First-principles data

r2SCAN gives hexagonal LiNbS₂ (P6̄m2, hexagonal) a computed lowest direct bandgap of 1.377 eV. r²SCAN0 predicts that tetragonal Ca₂Cu₂ZnO₂S₂ (I4/mmm, tetragonal) has a computed lowest direct bandgap of 3.531 eV. revPBE0 gives monoclinic BeAs₂ (C2/c, monoclinic) a computed lowest direct bandgap of 1.791 eV. HSE06 gives triclinic CuAgCdGeSe₂Te₂ (P1, triclinic) a computed lowest direct bandgap of 0.686 eV.